Simulation summary

Formula; Symmetry; Case; Method; Remark; Result
CdFe2O4 (cadmium iron oxide); I4_1/amd; neutral vacancy on the iron sublattice, supercell of 28 atoms; DFT-r2SCAN; -; "mean outward displacement of first-shell atoms from the defect site 0.281 Å; maximum host-atom displacement Δr_max 0.437 Å"
Ca-Pd-Bi compound Ca3Pd4Bi2; C2/m; neutral vacancy on the palladium sublattice (9-fold site), supercell of 36 atoms; DFT-r2SCAN; -; "mean outward displacement of first-shell atoms from the defect site 0.054 Å; maximum host-atom displacement Δr_max 0.988 Å"
Ta-Nb-Fe-Ga compound Ta2NbFe8Ga; P3m1; neutral vacancy on the iron sublattice (site 4 of 4), supercell of 36 atoms; DFT-r2SCAN; doubtful: the cells may be in different spin or electronic states, so their differences needn't come from the stated change; "mean outward displacement of first-shell atoms from the defect site -0.049 Å; maximum host-atom displacement Δr_max 0.155 Å"
Ruddlesden-Popper SrGd2Al2O7; -; neutral vacancy on the aluminum sublattice, supercell of 48 atoms; DFT-PBEsol; -; "mean outward displacement of first-shell atoms from the defect site 0.096 Å; maximum host-atom displacement Δr_max 0.311 Å"
Cs2RuCl2Br4; I4/mmm; neutral vacancy on the chlorine sublattice, supercell of 36 atoms; DFT-r2SCAN; -; "mean outward displacement of first-shell atoms from the defect site 0.316 Å; maximum host-atom displacement Δr_max 0.316 Å"
Ag3BiTe4; C2/m; neutral Bi-on-Ag antisite (site 2 of 2), 24-atom cell; DFT-r2SCAN; -; "mean outward displacement of first-shell atoms from the defect site 0.098 Å; maximum host-atom displacement Δr_max 0.380 Å"
Sr3CaAl8; Cm; neutral Sr vacancy (next to 12 Al, 3 Ca and 1 Sr), 36-atom cell; DFT-r2SCAN; -; "mean outward displacement of first-shell atoms from the defect site -0.050 Å; maximum host-atom displacement Δr_max 0.226 Å"
NaIn2GaI4 (sodium indium gallium iodide); P2/m; neutral sodium-on-gallium antisite, supercell of 32 atoms; DFT-r2SCAN; -; "mean outward displacement of first-shell atoms from the defect site -0.048 Å; maximum host-atom displacement Δr_max 0.054 Å"
Mn-Ir-Al compound MnIr3Al2; P4/mmm; neutral vacancy on the aluminum sublattice, supercell of 24 atoms; DFT-r2SCAN; -; "mean outward displacement of first-shell atoms from the defect site -0.035 Å; maximum host-atom displacement Δr_max 0.104 Å"
Ba-In-Ga compound Ba2InGa3; Fmmm; neutral vacancy on the indium sublattice, supercell of 24 atoms; DFT-r2SCAN; -; "mean outward displacement of first-shell atoms from the defect site 0.146 Å; maximum host-atom displacement Δr_max 0.168 Å"
Hf-Ti-Mo-Ni compound HfTiMoNi; P4mm; neutral vacancy on the titanium sublattice, supercell of 32 atoms; DFT-r2SCAN; -; "mean outward displacement of first-shell atoms from the defect site 0.000 Å; maximum host-atom displacement Δr_max 0.209 Å"
AgGa2Se4 (silver gallium selenide); P-42m; neutral vacancy on the gallium sublattice, supercell of 28 atoms; DFT-r2SCAN; -; "mean outward displacement of first-shell atoms from the defect site -0.002 Å; maximum host-atom displacement Δr_max 0.417 Å"
Mn-Fe-Co-Ni compound MnFe4CoNi2; P2/m; neutral manganese-on-cobalt antisite, supercell of 32 atoms; DFT-PBEsol; doubtful; "mean outward displacement of first-shell atoms from the defect site 0.004 Å; maximum host-atom displacement Δr_max 0.021 Å"
MgCd2S3; Cm; neutral Cd vacancy (site 2 of 4), 36-atom cell; DFT-r2SCAN; -; "mean outward displacement of first-shell atoms from the defect site -0.035 Å; maximum host-atom displacement Δr_max 0.056 Å"
Ta-Pt-Al compound TaPt12Al3; P4/mmm; neutral tantalum-on-aluminum antisite (site 1 of 2), supercell of 32 atoms; DFT-r2SCAN; -; "mean outward displacement of first-shell atoms from the defect site 0.003 Å; maximum host-atom displacement Δr_max 0.110 Å"
Sr-Au-Ag compound Sr2Au3Ag; Cm; neutral vacancy on the gold sublattice (site 3 of 3), supercell of 24 atoms; DFT-r2SCAN; -; "mean outward displacement of first-shell atoms from the defect site -0.006 Å; maximum host-atom displacement Δr_max 0.089 Å"
W-Fe-Pd compound WFePd6; P4/mmm; neutral vacancy on the tungsten sublattice, supercell of 32 atoms; DFT-r2SCAN; -; "mean outward displacement of first-shell atoms from the defect site 0.032 Å; maximum host-atom displacement Δr_max 0.059 Å"
Li3PS4; Pmn21; neutral Li vacancy (site 2 of 2), 32-atom cell; DFT-r2SCAN; -; "mean outward displacement of first-shell atoms from the defect site -0.093 Å; maximum host-atom displacement Δr_max 0.221 Å"
SrAg2SeTe; P3m1; neutral vacancy on the strontium sublattice, supercell of 30 atoms; DFT-r2SCAN; -; "mean outward displacement of first-shell atoms from the defect site -0.037 Å; maximum host-atom displacement Δr_max 0.173 Å"
HfGe2SiO8; C2/m; neutral vacancy on the germanium sublattice, supercell of 24 atoms; DFT-HSE06; -; "mean outward displacement of first-shell atoms from the defect site 0.107 Å; maximum host-atom displacement Δr_max 0.508 Å"
Mo4S2Se5Te; Pm; neutral tellurium-on-molybdenum antisite (next to 1 S, 3 Se and 2 Te), supercell of 24 atoms; r2SCAN+D3(BJ); -; "mean outward displacement of first-shell atoms from the defect site 0.215 Å; maximum host-atom displacement Δr_max 0.266 Å"
SrMg2YAu4; R-3m; neutral Au-on-Mg antisite, 32-atom cell; DFT-r2SCAN; -; mean outward displacement of first-shell atoms from the defect site 0.078 Å
BaFe2F8; C2; neutral Fe vacancy, 33-atom cell; DFT-PBEsol; -; "mean outward displacement of first-shell atoms from the defect site 0.385 Å; maximum host-atom displacement Δr_max 1.006 Å"
Mn-Fe-Ga compound MnFeGa12; Amm2; neutral vacancy on the gallium sublattice (next to 2 Fe and 9 Ga), supercell of 28 atoms; DFT-r2SCAN; -; "mean outward displacement of first-shell atoms from the defect site -0.096 Å; maximum host-atom displacement Δr_max 0.240 Å"
Hf2ZrNi4Sb4 (hafnium zirconium nickel antimonide); I-42m; neutral vacancy on the nickel sublattice, supercell of 33 atoms; DFT-r2SCAN; -; "mean outward displacement of first-shell atoms from the defect site -0.034 Å; maximum host-atom displacement Δr_max 0.149 Å"
Pb3Se2Te; P2/m; neutral Pb vacancy (site 4 of 4), 24-atom cell; DFT-r2SCAN; -; "mean outward displacement of first-shell atoms from the defect site 0.068 Å; maximum host-atom displacement Δr_max 0.195 Å"
Ta-W-Mo compound Ta3W3Mo2; Amm2; neutral vacancy on the tantalum sublattice (next to 2 Mo, 2 Ta and 4 W), supercell of 32 atoms; DFT-r2SCAN; -; "mean outward displacement of first-shell atoms from the defect site -0.067 Å; maximum host-atom displacement Δr_max 0.123 Å"
Mg-Y-Rh compound MgY2Rh; P4/mmm; neutral vacancy on the rhodium sublattice, supercell of 32 atoms; DFT-r2SCAN; -; "mean outward displacement of first-shell atoms from the defect site 0.003 Å; maximum host-atom displacement Δr_max 0.024 Å"
Ti3Pd4; R-3; neutral Pd vacancy (8-fold site), 28-atom cell; DFT-r2SCAN; -; "mean outward displacement of first-shell atoms from the defect site -0.072 Å; maximum host-atom displacement Δr_max 0.105 Å"
In2Al4AsSb5; P1; neutral vacancy on the aluminum sublattice (site 3 of 4), supercell of 24 atoms; DFT-r2SCAN; -; "mean outward displacement of first-shell atoms from the defect site -0.206 Å; maximum host-atom displacement Δr_max 0.314 Å"
V-Cr compound V2Cr3; I4/mmm; neutral vanadium-on-chromium antisite (14-fold site), supercell of 25 atoms; DFT-r2SCAN; -; "mean outward displacement of first-shell atoms from the defect site 0.011 Å; maximum host-atom displacement Δr_max 0.021 Å"
Y2Co4Si3P; P4mm; neutral Y vacancy (next to 8 Co, 4 P and 4 Si), 40-atom cell; DFT-PBEsol; -; "mean outward displacement of first-shell atoms from the defect site -0.017 Å; maximum host-atom displacement Δr_max 0.063 Å"